| Formula | Space group | Functional | θ_D from elastic constants [K] |
|---|---|---|---|
| In2BiTe | R-3m | HSE06 | 165.5 |